We ran harmonic transition-state theory on RPBE//rev-vdW-DF2 on the reaction AlCl₃* + CuCl* → AlCl₄* + Cu* on Al/Cu-terminated θ-CuAl₂(101) and found that its log10 k<sub>fwd</sub> (s⁻¹ per site, unit coverages) at 200 °C is 4.5, its log10 k<sub>fwd</sub> (s⁻¹ per site, unit coverages) at 300 °C is 5.8, its log10 k<sub>fwd</sub> (s⁻¹ per site, unit coverages) at 400 °C is 6.8 and its 300 °C reverse rate constant per site at unit coverages, log10(k/s⁻¹) is 8.7.

We ran harmonic transition-state theory on optB88-vdW//rev-vdW-DF2 on the reaction Ir(hfac)(CO)<sub>2</sub>* → Ir(CF<sub>3</sub>C(O)CC(CF<sub>3</sub>)O)(CO)<sub>2</sub>* + H* on Ir(211) precovered with 2.2 Si per nm² (1.82 nm² cell, hfac: hexafluoroacetylacetonate) (remark: the same calculation in rev-vdW-DF2 missed its lab check on clean surfaces' barriers; may be too fast, as any rise to the separated fragments isn't counted) and found that its log10 k<sub>f</sub>(200 °C) in s⁻¹ is 5.6, its log10 k<sub>f</sub>(300 °C) in s⁻¹ is 7.0, its log10 k<sub>f</sub>(400 °C) in s⁻¹ is 8.0 and its log10 of the reaction probability per incident gas molecule at 300 °C is 0.0.

When HI(ads) → H(ads) + I(ads) on Al/Rh-terminated RhAl(110) with a preadsorbed I coverage of 4.9 nm⁻² (simulation cell of 1.01 nm² in the surface plane) is calculated with harmonic transition-state theory on rev-vdW-DF2 (remark: this method missed its lab check on clean surfaces' barriers; an adsorbed state may be short-lived; a lower path, on which other bonds change too, may exist), the log10 k<sub>f</sub>(200 °C) in s⁻¹ is 9.2, the log10 k<sub>f</sub>(300 °C) in s⁻¹ is 9.8 and the log10 k<sub>f</sub>(400 °C) in s⁻¹ is 10.1.

We ran harmonic transition-state theory on r²SCAN+rVV10//rev-vdW-DF2 on the reaction SiFI2* → SiFI* + I* on Si-terminated Mo5Si3(110) (remark: the same calculation in rev-vdW-DF2 missed its lab check on barriers; further bonds break past the saddle) and found that its log10 k<sub>f</sub>(200 °C) in s⁻¹ is 11.4, its log10 k<sub>f</sub>(300 °C) in s⁻¹ is 11.6, its log10 k<sub>f</sub>(400 °C) in s⁻¹ is 11.7 and its 300 °C reverse rate constant per site at unit coverages, log10(k/s⁻¹) is 1.8.

We ran harmonic transition-state theory on rev-vdW-DF2 on the reaction NiCp(NO)* → Ni(NO)* + (Cp)* on Ni/Si-terminated NiSi(111) precovered with 4.3 I per nm² (simulation cell of 1.16 nm² in the surface plane) (remark: this method missed its lab check on clean surfaces' barriers; the layer rearranges into a higher form than its reference, and a lower one may exist; the saddle has no imaginary mode on a rigid slab; DFT didn't follow the whole path; the saddle is mainly another motion than the bond's breaking; may be too fast, as any rise to the separated fragments isn't counted; further bonds break past the saddle) and found that its log10 k<sub>f</sub>(200 °C) in s⁻¹ is -4.8, its log10 k<sub>f</sub>(300 °C) in s⁻¹ is -1.7 and its log10 k<sub>f</sub>(400 °C) in s⁻¹ is 0.4.

When the reaction H2O* → OH* + H* on Ru(0001) precovered with 1.9 (MeCp) per nm² (1.59 nm² cell) is calculated with harmonic transition-state theory on RPBE//rev-vdW-DF2, the log10 k<sub>f</sub>(200 °C) in s⁻¹ is 6.5, the log10 k<sub>f</sub>(300 °C) in s⁻¹ is 7.6, the log10 k<sub>f</sub>(400 °C) in s⁻¹ is 8.3 and the 300 °C reverse rate constant per site at unit coverages, log10(k/s⁻¹) is 3.6.

When the dissociation step SiH<sub>3</sub>CH<sub>3</sub>(a) → CH<sub>3</sub>(a) + SiH<sub>3</sub>(a) on the Si-terminated NbSi<sub>2</sub>(10-12) slab with extra Si preadsorbed at an areal density of 13.7 nm⁻² (simulation cell of 1.53 nm² in the surface plane) is calculated with harmonic transition-state theory on RPBE//rev-vdW-DF2 (remark: the layer has a lower arrangement that the search missed; the reactant is unbound in this method, so this means little), the log10 k<sub>f</sub>(200 °C) in s⁻¹ is -8.5, the log10 k<sub>f</sub>(300 °C) in s⁻¹ is -5.1 and the log10 k<sub>f</sub>(400 °C) in s⁻¹ is -2.7.

We ran harmonic transition-state theory on RPBE//rev-vdW-DF2 on the formation of NO* and N* from N<sub>2</sub>O* on the Rh(111) slab with Cp preadsorbed at a surface density of 1.9 nm⁻² (simulation cell of 1.57 nm² in the surface plane) (remark: the reactant is unbound in this method, so this means little) and found that its log10 k<sub>f</sub>(200 °C) in s⁻¹ is 10.1, its log10 k<sub>f</sub>(300 °C) in s⁻¹ is 10.6 and its log10 k<sub>f</sub>(400 °C) in s⁻¹ is 11.0.

When the reaction Mo(CH2CHCH2)Cp(CO)2* → Mo(CH2CHCH2)Cp(CO)* + CO* on Mo(321) precovered with 1.8 (Cp) per nm² (simulation cell of 1.67 nm² in the surface plane) is calculated with harmonic transition-state theory on r²SCAN+rVV10//rev-vdW-DF2 (remark: the same calculation in rev-vdW-DF2 missed its lab check on clean surfaces' barriers; an adsorbate's ring lies on the surface, and has nearly left its metal; it may split as it lands; may be too fast, as any rise to the separated fragments isn't counted), the log10 k<sub>f</sub>(200 °C) in s⁻¹ is 8.2, the log10 k<sub>f</sub>(300 °C) in s⁻¹ is 9.1 and the log10 k<sub>f</sub>(400 °C) in s⁻¹ is 9.8.

We ran harmonic transition-state theory on RPBE//rev-vdW-DF2 on the reaction HfCp2* + H* → Hf(Cp)* + CpH* on Si-terminated HfSi(210) (axes b < c < a) (remark: the saddle is only one stage's, and another may be higher; a lower path, on which other bonds change too, may exist; DFT didn't follow the whole path) and found that its log10 k<sub>fwd</sub> (s⁻¹ per site, unit coverages) at 200 °C is -0.4, its log10 k<sub>fwd</sub> (s⁻¹ per site, unit coverages) at 300 °C is 2.1, its log10 k<sub>fwd</sub> (s⁻¹ per site, unit coverages) at 400 °C is 3.9 and its 300 °C reverse rate constant per site at unit coverages, log10(k/s⁻¹) is 6.0.

We ran harmonic transition-state theory on rev-vdW-DF2 on Al(CH<sub>3</sub>)<sub>3</sub>(ads) → Al(CH<sub>3</sub>)<sub>2</sub>(ads) + CH<sub>3</sub>(ads) on Al<sub>3</sub>Ta(110) (Al termination, Cl precoverage 8.6 nm⁻²) (simulation cell of 1.4 nm² in the surface plane) (remark: this method missed its lab check on clean surfaces' barriers; the surface itself rearranges; the layer rearranges into a lower form than its reference; the layer has a lower arrangement that the search missed; counts from the reactant's rearranged layer; the top may be too high, as its layer is in a higher form than the reactant's; may include a further rebuilding of the surface; only an estimate, as no saddle converged) and found that its log10 k<sub>f</sub>(200 °C) in s⁻¹ is 2.3, its log10 k<sub>f</sub>(300 °C) in s⁻¹ is 3.9 and its log10 k<sub>f</sub>(400 °C) in s⁻¹ is 5.0.

When the reaction SiCl3CH3* → CH3* + SiCl3* on Si/Ti-terminated C54-TiSi2(131) (axes a < b < c) is calculated with harmonic transition-state theory on optB88-vdW//rev-vdW-DF2 (remark: the same calculation in rev-vdW-DF2 missed its lab check on barriers; the path may rise further; only an estimate, as no saddle converged; further bonds break past the saddle), the log10 k<sub>f</sub>(200 °C) in s⁻¹ is 4.9, the log10 k<sub>f</sub>(300 °C) in s⁻¹ is 6.0, the log10 k<sub>f</sub>(400 °C) in s⁻¹ is 6.9, the 300 °C reverse rate constant per site at unit coverages, log10(k/s⁻¹) is -1.8 and the log10 of the reaction probability per incident gas molecule at 300 °C is -1.5.

We ran harmonic transition-state theory on RPBE//rev-vdW-DF2 on RuCl₄* → RuCl₃* + Cl* on CsCl-type RuSi(110), Ru/Si termination, 7.2 CH₃ per nm² precoverage (lateral cell area: 0.97 nm²) (remark: the surface itself rearranges; the layer rearranges into a higher form than its reference, and a lower one may exist; the saddle has no imaginary mode on a rigid slab; may be too fast, as any rise to the separated fragments isn't counted; the reactant is unbound in this method, so this means little) and found that its log10 k<sub>f</sub>(200 °C) in s⁻¹ is 3.2, its log10 k<sub>f</sub>(300 °C) in s⁻¹ is 4.8 and its log10 k<sub>f</sub>(400 °C) in s⁻¹ is 6.0.

When the reaction CHCHCCC* → C2H2* + CCC* on Co/Si-terminated CoSi2(110) is calculated with harmonic transition-state theory on r²SCAN+rVV10//rev-vdW-DF2 (remark: the same calculation in rev-vdW-DF2 missed its lab check on barriers; a much lower path may exist), the log10 k<sub>f</sub>(200 °C) in s⁻¹ is -8.8, the log10 k<sub>f</sub>(300 °C) in s⁻¹ is -5.0, the log10 k<sub>f</sub>(400 °C) in s⁻¹ is -2.2 and the 300 °C reverse rate constant per site at unit coverages, log10(k/s⁻¹) is 3.5.

We ran harmonic transition-state theory on r²SCAN+rVV10//rev-vdW-DF2 on the reaction SiH2Cl2* → SiHCl2* + H* on Si-terminated IrSi(011) (axes b < a < c) precovered with 4.4 PF3 per nm² (simulation cell of 1.57 nm² in the surface plane) (remark: the same calculation in rev-vdW-DF2 missed its lab check on clean surfaces' barriers) and found that its log10 k<sub>f</sub>(200 °C) in s⁻¹ is 7.2, its log10 k<sub>f</sub>(300 °C) in s⁻¹ is 7.8, its log10 k<sub>f</sub>(400 °C) in s⁻¹ is 8.3, its 300 °C reverse rate constant per site at unit coverages, log10(k/s⁻¹) is 4.0 and its log10 of the probability of reaction per impinging gas molecule at 300 °C, provided the layer does not block it is -5.1.

When Cl loss from adsorbed Si<sub>2</sub>Cl<sub>6</sub> to give SiCl<sub>2</sub>SiCl<sub>3</sub>* and Cl* on the Co/Si termination of CoSi(100) after preadsorption of 3.4 PF<sub>3</sub>/nm² (simulation cell of 1.17 nm² in the surface plane) is calculated with harmonic transition-state theory on rev-vdW-DF2 (remark: this method missed its lab check on clean surfaces' barriers; may be too fast, as any rise to the separated fragments isn't counted), the log10 k<sub>f</sub>(200 °C) in s⁻¹ is 11.0, the log10 k<sub>f</sub>(300 °C) in s⁻¹ is 11.3, the log10 k<sub>f</sub>(400 °C) in s⁻¹ is 11.5 and the log10 of the probability of reaction per impinging gas molecule at 300 °C, provided the layer does not block it is 0.0.